DFT results

Within HSE06, Co4NiCu2 (No. 12) (remark: doubtful: the run may have ended in a false, metastable or unconverged electronic or spin state) is found to have a spin polarization around the Fermi energy of -1.15 %. Within HSE06+D3, γ-H4NBr (P4/nmm) is found to have an isotropic shear modulus μ (Hill approximation) of 9.51 GPa, an E_VRH of 23.55 GPa, a C11 of 29.59 GPa, a C12 of 14.80 GPa, a C13 of 6.00 GPa and a C33 of 24.85 GPa. Within r2SCAN+D3(BJ), a neutral Cu vacancy in Cs5CuO2Te (P4/mmm) (36-atom cell, from the pure elements) is found to have a formation energy of 2.35 eV. The (101) facet of Nb3Pd2 (No. 139) (11.0 Å thick) was studied in HISS, where its work function Φ equals 4.24 eV. MoPt5Cu4 (P4/mmm) was studied in r²SCAN, where its density of states within about 0.2 eV of the Fermi energy equals 0.697 states/eV per atom. TaCoCuAl (No. 216) was studied in MACE-MPA-0 (machine-learned potential), where its E_f equals -0.26 eV/atom. Within r2SCAN+rVV10, a Nb atom occupying a Hf lattice site in 1T-HfTe2 (site fraction 1/9) is found to have a density of states within about 0.4 eV of the Fermi energy of 0.300 states/eV per atom. Within PBEsol, SrPb2Te2Se (No. 71) is found to have a mean Se–neighbor distance (6 nearest neighbors) of 3.125 angstrom. An In atom occupying a Sn lattice site (site 5 of 6) in Sn3GeSi2 (No. 156) (site fraction 1/18) was studied in r²SCAN, where its unit-cell edge length a equals 4.267 angstrom, its c equals 21.06 angstrom, its average of the 4 shortest interatomic distances from the doping site equals 2.650 angstrom and its volume change per atom equals -0.094 %. MgRhCoSi (F-43m) was studied in r2SCAN+rVV10, where its density of states within about 0.2 eV of the Fermi energy equals 0.387 states/eV per atom and its avg. Fermi velocity vF equals 3.537 10⁵ m/s. SrMgPt2Sn (I-4m2) was studied in PET-MAD-S 1.6 (machine-learned potential), where its isotropic shear modulus μ (Hill approximation) equals 29.94 GPa, its E_VRH equals 80.17 GPa, its C11 equals 114.8 GPa, its C12 equals 54.79 GPa, its C13 equals 71.61 GPa and its C33 equals 126.8 GPa. The (100) facet of PdPtGe (No. 129) (9.6 Å thick) was studied in HSE06, where its calculated band gap equals 0.00 eV. Within optB88-vdW, ordered Sn0.5Ge0.5Te (No. 63) is found to have a density of states within about 0.4 eV of the Fermi energy of 0.266 states/eV per atom. Within rVV10, a neutral Se monovacancy (site 2 of 5) in In7GaTe3Se5 (No. 156) (48-atom cell, μi = μi(pure element)) is found to have a formation energy of 2.29 eV. Within r²SCAN, a neutral K monovacancy (10-fold site) in K5AuO2Te (No. 123) (36-atom cell, μi = μi(pure element)) is found to have a formation energy of 2.50 eV. Within r²SCAN, Cl substituting for Se (site 2 of 3) in Y6BiSe5 (C2/m) (1 in 15) is found to have a density of states within about 0.4 eV of the Fermi energy of 0.445 states/eV per atom. Be substituting for Cu in CuPN2 (I-42d) (1 in 8) was studied in SevenNet-l3i5+D3(BJ) (machine-learned potential), where its substitution energy equals -1.40 eV. Au8In (No. 12) was studied in r2SCAN-L, where its density of states within about 0.4 eV of the Fermi energy equals 0.300 states/eV per atom. Within r²SCAN, the (110) facet of W3Cr (No. 225) (6.5 Å thick) is found to have a γ_surf of 3.53 J m⁻². Within PET-OMAD-S (machine-learned potential), the (100) facet of MgLu2Ge2 (No. 127) (7.1 Å thick) is found to have a γ_surf of 1.33 J m⁻². P substituting for N (next to 3 In and 1 Sc) in Sc2In3AlN6 (P31m) (1 in 18) was studied in r²SCAN, where its substitution energy equals 1.56 eV. A P atom occupying a S lattice site in AgHgSBr (No. 51) (site fraction 1/8) was studied in r2SCAN+SOC (remark: doubtful: it includes the strain energy of another functional's geometry), where its substitution energy equals 1.35 eV. Within r²SCAN, a Cl atom occupying a Te lattice site in MgPd7As2Te2 (No. 139) (site fraction 1/4) is found to have a density of states within about 0.4 eV of the Fermi energy of 0.426 states/eV per atom. Within TASK, a (010) slab of BiSb3Te6 (thickness: approx. 8 Å, indexing: ordered cell) is found to have an ionisation energy of 4.86 eV. Within HSE06, a Ta atom occupying a Hf lattice site in HfIrRhSn (No. 119) (site fraction 1/8) is found to have a density of states within about 0.4 eV of the Fermi energy of 0.299 states/eV per atom. A neutral Cu interstitial in ScIn2S4 (Imma) (28-atom cell) was studied in HSE06, where its density of states within about 0.4 eV of the Fermi energy equals 0.217 states/eV per atom. Within r²SCAN, a Li atom occupying a Pd lattice site (next to 3 Ca and 6 In) in CaPdIn (No. 157) (site fraction 1/9) is found to have a unit-cell edge length a of 7.525 angstrom, a c of 4.161 angstrom, an average of the 9 shortest interatomic distances from the doping site of 2.946 angstrom and a volume change per atom of 0.599 %. V7Si (I4/mmm) was studied in PBEsol, where its density of states within about 0.2 eV of the Fermi energy equals 1.354 states/eV per atom, its isotropic shear modulus μ (Hill approximation) equals 55.79 GPa, its E_VRH equals 153.1 GPa, its C11 equals 281.7 GPa, its C12 equals 157.3 GPa and its C13 equals 159.4 GPa. Within vdW-DF3-opt1, the (11-20) surface of Ti4InGeN2 (P-6m2) (6.0 Å film) is found to have a work function Φ of 3.85 eV. The (100) surface of MgPb2SSe2 (Imm2) (4.1 Å film) was studied in vdW-DF3-opt2, where its calculated band gap equals 1.79 eV. Pd8PtTe6 (No. 6) (middle impurity pair) was studied in optB86b-vdW (remark: doubtful: it includes the strain energy of another functional's geometry), where its E(pair) − E(isolated defects) equals -0.003 eV. Within PET-MAD-S 1.6 (machine-learned potential), KTaN2 (No. 122) is found to have a lowest optical-branch frequency at the BZ center (negative for an imaginary mode) of 76.14 1/cm.